First-principles data

DFT-PBEsol run on ScTa₂Ga₄ (I4/mmm) finished: c33 = 268.3 GPa, c44 = 74.11 GPa, Poisson's ratio (Voigt–Reuss–Hill average) = 0.258, polycrystalline longitudinal elastic wave velocity vl = 5.037 km/s, isotropic aggregate VS = 2.879 km/s, Debye temperature ΘD from the average sound velocity = 371.5 K
rVV10 run on CClN (R3m) finished: average electron effective mass = 1.00 m₀
DFT-r2SCAN run on Na₂CdGeSe₃Te (Cm) finished: average electron effective mass = 0.19 m₀
HSEsol run on WCr₁₀ (C2/m), +1% biaxial strain in the (010) plane, other dimensions held finished: theoretical band gap = 0.0 eV
MEAM (force field) run on Pt₃Al (Pm3̄m), -0.8% biaxial strain in the (110) plane finished: V/N = 14 Å^3/atom
HSE06@PBE run on HgZn₅Te₆ (P3m1) finished: theoretical Eg (direct) = 1.216 eV
DFT-PBEsol run on Cs₂HgS₂ (C2/m) finished: mean first-shell distance ⟨R⟩ for the S site = 2.309 Å
MACE-MPA-0 (machine-learned potential) run on MnRu₄Si₃ (I4/mmm), on the lattice of MnRu4Ge3 finished: VRH shear modulus G = 95.80 GPa, Hill-averaged Young's modulus = 244.3 GPa, Poisson's ratio (Voigt–Reuss–Hill average) = 0.275, polycrystalline longitudinal elastic wave velocity vl = 6.138 km/s, isotropic aggregate VS = 3.418 km/s, Debye temperature ΘD from the average sound velocity = 472.9 K
GW (G0W0 from PBEsol) run on InGaAl₈As₄P₆ (Pm), -0.75% biaxial strain in the (001) plane finished: theoretical Eg (direct) = 1.829 eV
DFT-r2SCAN run on Zr₃Ni₄Ge₂Si₂ (Immm), +1% biaxial strain in the (010) plane finished: V/N = 15 Å^3/atom
PET-OMat-S (machine-learned potential) run on Nb5Ir7 (Pmm2), +2.4% biaxial strain in the (001) plane finished: V/N = 16 Å^3/atom
rVV10 run on TaWSn₂S₈ (P3m1) finished: theoretical band gap = 0.0 eV